We ran r2SCAN on HSE06 geometries on the B–Na complex (B_Si–Na_i) in α-quartz SiO2 (charge -1, spin 1/2, about C1 symmetry, nucleus: Na with 6 O at 2.14 to 2.49 Å, part of the defect, 3.02 Å from the atom with the most spin) (remark: this charge is never the stable one; the isotropic part lacks core polarization) and found that its ²³Na Fermi contact term is 7.02 MHz and its b(²³Na) [A∥ = a + 2b] is 0.54 MHz.